Crystal	Symmetry	Method	Formation energy [eV per atom]
Ga7P2As2Sb3	No. 119	SCAN+rVV10	-0.23
ZrIr2In	No. 225	RPA@r²SCAN	-0.63